First-principles data

| formula | method | remark | log10 of the compensating charge density in e/cm³ |
|---|---|---|---|
| Nb-doped WS<sub>2</sub> (10^19.5 cm⁻³) grown at 1100 °C with an anion share of 0.85 | Our DFT code (r2SCAN) | an upper limit | 12 |
| WSe2, doped with 10^19.9 cm⁻³ Nb, grown at 900 °C with anion share 0.6 | VASP (PBEsol with hybrid band edges) | an upper limit | 12 |